Computed values

Q: What does DFT-PBE give for WMoPt3Al7 [P312]?
A: The DOS within ~0.4 eV of E_F is 0.444 states/eV per atom.

Task: estimate the DFT-PBE result for the neutral point defect Ge(Pd) in PdGa2Al2Ge [R3m] (simulation box of 24 atoms).
Answer: DOS within ~0.4 eV of E_F 0.318 states/eV per atom

Q: What does DFT-PBE give for the neutral point defect As(P) (site 1 of 3) in ordered NbAs0.5P0.5 [Cm] (simulation box of 36 atoms)?
A: The DOS within ~0.4 eV of E_F is 0.293 states/eV per atom.

Q: What does DFT-r2SCAN give for Pb3Ge8Si3 [Cm]?
A: The DOS within ~0.4 eV of E_F is 0.112 states/eV per atom.

Q: What does TPSS give for S substituting for N (site 2 of 3) in Zr6CN5 [P-3m1] (20% S)?
A: The DOS within ~0.4 eV of E_F is 0.354 states/eV per atom.

Q: What does DFT-PBEsol give for a neutral Ta-on-Si antisite in TaSiC2 [P63mc] (32-atom cell)?
A: The DOS within ~0.4 eV of E_F is 0.331 states/eV per atom.

Task: estimate the DFT-r2SCAN result for the neutral point defect Co(Ni) in CoPtNi [P3m1] (simulation box of 27 atoms).
Answer: DOS within ~0.4 eV of E_F 0.981 states/eV per atom, electron spin polarization in an energy window around E_F -66.20 %, total spin moment per cell 28.27 μB and largest on-site spin moment 2.166 μB

Q: What does DFT-PBEsol give for Sb substituting for Ge (2-fold site) in SnSi3C2Ge2 [Pmm2] (under +3% of biaxial strain in the (001) plane (on the ordered crystal's own axes), 1 in 8)?
A: The DOS within ~0.4 eV of E_F is 0.226 states/eV per atom.

Q: What does DFT-PBE give for Ca2ZrRuO6 [I4/m]?
A: The DOS within ~0.4 eV of E_F is 0.282 states/eV per atom, the electron spin polarization in an energy window around E_F is -74.62 % and the largest on-site spin moment is 1.415 μB.

Task: estimate the DFT-PBE result for the point defect B(C) in Ti2CN [I41/amd] (doped with 25% boron).
Answer: DOS within ~0.4 eV of E_F 0.291 states/eV per atom

Q: What does DFT-PBE give for the neutral point defect V(Nb) in ZrNbF6 [Fm-3m] (simulation box of 32 atoms) (remark: doubtful)?
A: The DOS within ~0.4 eV of E_F is 0.665 states/eV per atom.

Q: What does DFT-r2SCAN give for Rh5PtB6 [R32]?
A: The DOS within ~0.4 eV of E_F is 0.215 states/eV per atom.

Q: What does AM05 give for TiTa2NbAl12 [Pmmm] (remark: doubtful: the average over energy may be far from the value at the Fermi level itself, and can even change the other way)?
A: The DOS within ~0.4 eV of E_F is 0.249 states/eV per atom.

Task: estimate the DFT-PBE result for the neutral point defect V(Sc) (next to 2 C and 3 O) in Sc2CO [P-6m2] (simulation box of 32 atoms).
Answer: DOS within ~0.4 eV of E_F 0.322 states/eV per atom

Q: What does DFT-PBEsol give for the neutral point defect V(N) (next to 6 Ti) in ZrTi2N3 [P-3m1] (simulation box of 24 atoms)?
A: The DOS within ~0.4 eV of E_F is 0.435 states/eV per atom.

Q: What does DFT-PBE give for the point defect Sb(Ge) in Ge (germanium) [Ia-3] (doped with 6.25% antimony)?
A: The DOS within ~0.4 eV of E_F is 0.313 states/eV per atom.

Q: What does r2SCAN+SOC give for the neutral point defect C(i) in ordered Ta0.5Nb0.5S2 [P-6m2] (simulation box of 24 atoms) (remark: doubtful)?
A: The DOS within ~0.4 eV of E_F is 0.499 states/eV per atom.

Q: What does DFT-PBE give for HfTiN [Pmn21]?
A: The DOS within ~0.4 eV of E_F is 0.501 states/eV per atom.

Task: estimate the BLYP result for the point defect P(C) (site 2 of 4) in NbSi3C4 [P3m1] (1 of 16 replaced).
Answer: DOS within ~0.4 eV of E_F 0.276 states/eV per atom

Q: What does optB88-vdW give for the neutral point defect W(Se) (site 1 of 3) in TaWSSe3 [P3m1] (simulation box of 24 atoms)?
A: The DOS within ~0.4 eV of E_F is 0.504 states/eV per atom.

Q: What does DFT-PBEsol give for TaPbS2 [P63/mmc]?
A: The DOS within ~0.4 eV of E_F is 0.298 states/eV per atom.

Task: estimate the DFT-r2SCAN result for Cu substituting for Ni in hcp Ni [P63/mmc] (2.78% Cu).
Answer: DOS within ~0.4 eV of E_F 1.433 states/eV per atom, electron spin polarization in an energy window around E_F -78.50 %, total spin moment per cell 23.33 μB and largest on-site spin moment 0.762 μB

Q: What does DFT-PBEsol give for a neutral Ge vacancy (site 2 of 4) in W5Ge4Si6 [P1] (30-atom cell)?
A: The DOS within ~0.4 eV of E_F is 0.323 states/eV per atom.

Q: What does LAK give for the point defect Au(Hg) (next to 3 S and 1 Te) in ordered HgS0.5Te0.5 [R3m] (1 of 14 replaced)?
A: The DOS within ~0.4 eV of E_F is 0.149 states/eV per atom.

Q: What does PW91 give for TaMoN2 [P3m1]?
A: The DOS within ~0.4 eV of E_F is 0.323 states/eV per atom.

Task: estimate the r2SCAN+rVV10 result for As substituting for Te (site 3 of 3) in Hf2SeTe3 [P3m1] (1 in 12).
Answer: DOS within ~0.4 eV of E_F 0.249 states/eV per atom

Q: What does DFT-PBE give for ordered Ta0.25Nb0.75 [Fm-3m]?
A: The DOS within ~0.4 eV of E_F is 1.384 states/eV per atom, the maximum zone-centre vibrational frequency of the computational cell is 202.9 cm^-1 and the ΔE_mix vs. Im-3m Nb and Im-3m Ta is -1.815 meV atom⁻¹.

Task: estimate the DFT-r2SCAN result for CuNiSeS [P3m1].
Answer: DOS within ~0.4 eV of E_F 0.517 states/eV per atom and enthalpy of mixing ΔH_mix from the P3m1 end members CuNiS2 and CuNiSe2 8.675 meV atom⁻¹

Task: estimate the r2SCAN+D3(BJ) result for Hf2Sn2S3Te5 [Pm].
Answer: DOS within ~0.4 eV of E_F 0.254 states/eV per atom

Q: What does rSCAN give for substitutional vanadium on the Hf site (next to 1 C and 2 N) in Hf4CN [Cmmm] (doped with 12.5% vanadium)?
A: The DOS within ~0.4 eV of E_F is 0.428 states/eV per atom.

Q: What does DFT-PBEsol give for ordered W0.75Mo0.25Si2 [P2/m]?
A: The DOS within ~0.4 eV of E_F is 0.128 states/eV per atom.

Q: What does r2SCAN+rVV10 give for TiMoSe2Te2 [P3m1]?
A: The DOS within ~0.4 eV of E_F is 0.343 states/eV per atom.